First-principles data

Task: estimate the HSE06 result for Rb2HgSiSe4 (space group I-42m) (on the lattice of K2HgSiSe4).
Answer: wavenumber of the lowest-lying optical phonon at the Brillouin zone centre (negative if imaginary) 38.86 cm-1